DFT results

r2SCAN+rVV10 gives Ca2MgBiSb in Cmc21 a maximum phonon frequency of 288 cm^-1, an ω_LO,max at Γ of 273 cm^-1, a mean phonon frequency of 138 cm^-1, a Debye temperature from the first moment of the phonon density of states of 265 K, a widest gap in the phonon density of states of 15 cm^-1 and a zero-point energy (ZPE) of 25.7 meV atom⁻¹.

r²SCAN gives Sr2RuH6 in Fm-3m a maximum phonon frequency of 1786 cm^-1, a mean phonon frequency of 745 cm^-1, a Debye temperature from the first moment of the phonon density of states of 1429 K, a widest gap in the phonon density of states of 585 cm^-1, a zero-point energy (ZPE) of 138.6 meV atom⁻¹ and a c_V(298 K) of 0.392 J/g·K.

r2SCAN+U predicts that Ca₂ScCrO₆ in No. 14 (remark: has imaginary modes; may be too low, without LO-TO splitting) has a maximum phonon frequency of 771 cm^-1.

r2SCAN+rVV10 predicts that Ba₃TiS₅ in No. 140 has a maximum phonon frequency of 500 cm^-1, an ω_LO,max at Γ of 500 cm^-1, a mean phonon frequency of 172 cm^-1, a Debye temperature from the first moment of the phonon density of states of 331 K, a widest gap in the phonon density of states of 178 cm^-1 and a zero-point energy (ZPE) of 32.1 meV atom⁻¹.

r2SCAN+rVV10 predicts that C₆H₁₆Br₄Cu₂N₂ in No. 14 has a maximum phonon frequency of 3205 cm^-1, an ω_LO,max at Γ of 3205 cm^-1, a mean phonon frequency of 1147 cm^-1, a Debye temperature from the first moment of the phonon density of states of 2201 K, a widest gap in the phonon density of states of 1445 cm^-1 and a zero-point energy (ZPE) of 213.4 meV atom⁻¹.

r²SCAN predicts that TmAgSe₂ in No. 19 has a maximum phonon frequency of 208 cm^-1, an ω_LO,max at Γ of 208 cm^-1, a mean phonon frequency of 111 cm^-1, a Debye temperature from the first moment of the phonon density of states of 214 K, a widest gap in the phonon density of states of 0 cm^-1 and a zero-point energy (ZPE) of 20.7 meV atom⁻¹.

r2SCAN+U predicts that CoIn2SnO6 in R3 has a maximum phonon frequency of 650 cm^-1, an ω_LO,max at Γ of 642 cm^-1, a mean phonon frequency of 337 cm^-1, a Debye temperature from the first moment of the phonon density of states of 647 K, a widest gap in the phonon density of states of 16 cm^-1 and a zero-point energy (ZPE) of 62.7 meV atom⁻¹.

r²SCAN gives CaGa2As2 in P63/mmc (remark: may be too low, without LO-TO splitting) a maximum phonon frequency of 280 cm^-1.

r²SCAN predicts that Ag₂BeSnS₄ in No. 121 has a maximum phonon frequency of 557 cm^-1, an ω_LO,max at Γ of 557 cm^-1, a mean phonon frequency of 217 cm^-1, a Debye temperature from the first moment of the phonon density of states of 416 K, a widest gap in the phonon density of states of 93 cm^-1 and a zero-point energy (ZPE) of 40.3 meV atom⁻¹.

r²SCAN predicts that perovskite YGaO3 in Pnma has a maximum phonon frequency of 676 cm^-1, a mean phonon frequency of 345 cm^-1, a Debye temperature from the first moment of the phonon density of states of 663 K, a widest gap in the phonon density of states of 38 cm^-1, a zero-point energy (ZPE) of 64.2 meV atom⁻¹ and a c_V(298 K) of 0.471 J/g·K.

r²SCAN predicts that Y₃BiO₆ in No. 148 has a maximum phonon frequency of 599 cm^-1 and an ω_LO,max at Γ of 595 cm^-1.

r2SCAN+rVV10 predicts that Cu₂CdSnTe₂S₂ in No. 42 (remark: may be too low, without LO-TO splitting) has a maximum phonon frequency of 309 cm^-1.

r²SCAN predicts that V₃AlC in No. 63 has a maximum phonon frequency of 733 cm^-1, a mean phonon frequency of 341 cm^-1, a Debye temperature from the first moment of the phonon density of states of 654 K, a widest gap in the phonon density of states of 178 cm^-1, a zero-point energy (ZPE) of 63.4 meV atom⁻¹ and a c_V(298 K) of 0.511 J/g·K.

r²SCAN predicts that TiPt8 in I4/mmm has a maximum phonon frequency of 234 cm^-1, a mean phonon frequency of 133 cm^-1, a Debye temperature from the first moment of the phonon density of states of 255 K, a widest gap in the phonon density of states of 0 cm^-1, a zero-point energy (ZPE) of 24.7 meV atom⁻¹ and a c_V(298 K) of 0.134 J/g·K.

r2SCAN+rVV10 predicts that BiF5 in I4/m has a maximum phonon frequency of 627 cm^-1, an ω_LO,max at Γ of 627 cm^-1, a mean phonon frequency of 263 cm^-1, a Debye temperature from the first moment of the phonon density of states of 505 K, a widest gap in the phonon density of states of 190 cm^-1 and a zero-point energy (ZPE) of 48.9 meV atom⁻¹.

r²SCAN gives Ca₂Hf₃S₈ in No. 12 a maximum phonon frequency of 372 cm^-1, an ω_LO,max at Γ of 368 cm^-1, a mean phonon frequency of 201 cm^-1, a Debye temperature from the first moment of the phonon density of states of 386 K, a widest gap in the phonon density of states of 0 cm^-1 and a zero-point energy (ZPE) of 37.4 meV atom⁻¹.

r²SCAN predicts that Pr₂ThS₅ in No. 62 has a maximum phonon frequency of 342 cm^-1, an ω_LO,max at Γ of 342 cm^-1, a mean phonon frequency of 180 cm^-1, a Debye temperature from the first moment of the phonon density of states of 346 K, a widest gap in the phonon density of states of 0 cm^-1 and a zero-point energy (ZPE) of 33.5 meV atom⁻¹.

r²SCAN gives NaTeF₅ (sodium pentafluorotellurate(IV)) in No. 62 a maximum phonon frequency of 627 cm^-1 and an ω_LO,max at Γ of 627 cm^-1.

r2SCAN+U gives MnCr₂SnO₆ in No. 146 a maximum phonon frequency of 678 cm^-1, an ω_LO,max at Γ of 668 cm^-1, a mean phonon frequency of 381 cm^-1, a Debye temperature from the first moment of the phonon density of states of 731 K, a widest gap in the phonon density of states of 30 cm^-1 and a zero-point energy (ZPE) of 70.8 meV atom⁻¹.

r2SCAN+rVV10 predicts that KPb₂I₅ in No. 140 has a maximum phonon frequency of 123 cm^-1, an ω_LO,max at Γ of 121 cm^-1, a mean phonon frequency of 64 cm^-1, a Debye temperature from the first moment of the phonon density of states of 123 K, a widest gap in the phonon density of states of 0 cm^-1 and a zero-point energy (ZPE) of 11.9 meV atom⁻¹.

r²SCAN predicts that Zr₂RuPdBi₂ in No. 122 has a maximum phonon frequency of 232 cm^-1, an ω_LO,max at Γ of 231 cm^-1, a mean phonon frequency of 142 cm^-1, a Debye temperature from the first moment of the phonon density of states of 273 K, a widest gap in the phonon density of states of 17 cm^-1 and a zero-point energy (ZPE) of 26.4 meV atom⁻¹.

r2SCAN+rVV10 gives Ba₃Se₂S in No. 71 a maximum phonon frequency of 223 cm^-1, an ω_LO,max at Γ of 223 cm^-1, a mean phonon frequency of 109 cm^-1, a Debye temperature from the first moment of the phonon density of states of 209 K, a widest gap in the phonon density of states of 0 cm^-1 and a zero-point energy (ZPE) of 20.3 meV atom⁻¹.

r2SCAN+U predicts that La₂CoAlO₆ in No. 148 has a maximum phonon frequency of 761 cm^-1, a mean phonon frequency of 358 cm^-1, a Debye temperature from the first moment of the phonon density of states of 687 K, a widest gap in the phonon density of states of 28 cm^-1, a zero-point energy (ZPE) of 66.6 meV atom⁻¹ and a c_V(298 K) of 0.415 J/g·K.

r²SCAN predicts that calcium metaborate(I) has a maximum phonon frequency of 1604 cm^-1, a mean phonon frequency of 591 cm^-1, a Debye temperature from the first moment of the phonon density of states of 1133 K, a widest gap in the phonon density of states of 71 cm^-1, a zero-point energy (ZPE) of 109.8 meV atom⁻¹ and a c_V(298 K) of 0.821 J/g·K.